{"compound": "amorphous In-Ga-Zn-O (In:Ga:Zn = 1:3:6)", "system": "Zn atom (bonded to 4 O at 1.93 to 2.01 Å), defect-free, quenched sample 5", "method": "HSE06 on r2SCAN geometries", "remark": "such values missed their lab check; a learned potential made the glass", "quadrupole coupling C_Q of ⁶⁷Zn [MHz]": 13.5}
{"compound": "three-N-backbonded Ga dangling bond plus OH near the interface between SiO2 and the polar faces of Al0.25Ga0.75N", "system": "0.6 Å into the Al0.25Ga0.75N from interface 1, the metal face, (0001), of Al0.25Ga0.75N against SiO2", "method": "r²SCAN", "remark": "one site in one model; the passivant also bonds to other atoms; this method missed its lab check", "O-H bond length (charge state 0) [Å]": 0.972, "harmonic O-H stretch wavenumber (charge state 0) [cm-1]": 3601, "anharmonic O-H stretch wavenumber (charge state 0) [cm-1]": 3384, "harmonic O-D stretch wavenumber (charge state 0) [cm-1]": 2621, "anharmonic O-D stretch wavenumber (charge state 0) [cm-1]": 2507}